DFT results

In-Ga-Zn oxide (amorphous, 5:1:6 metal atomic ratio), In atom (neighbours O at 2.14, 2.18, 2.19 and 2.21 Å; H at 1.88 Å; nearest metal In at 3.10 Å; 1.88 Å from the defect) at an O vacancy with one H 3.5 Å away (charge 0; as H on metal; the missing O was bonded to 3 In; the metals nearest to the vacant site are In at 2.0 Å, In at 2.3 Å, In at 2.5 Å, In at 2.8 Å and Zn at 3.4 Å)
functional: DFT-r2SCAN
remark: not checked against measurements; a learned potential made the glass; it may ionize in a larger cell; this method's Ga and In couplings were 30 to 70% too small in two measured radicals; the isotropic part lacks core polarization; this form is never the stable one in HSE06
isotropic ¹¹⁵In hyperfine coupling: 147 MHz
principal ¹¹⁵In hyperfine value (smallest in size): 137 MHz
principal ¹¹⁵In hyperfine value (middle in size): 138 MHz
principal ¹¹⁵In hyperfine value (largest in size): 166 MHz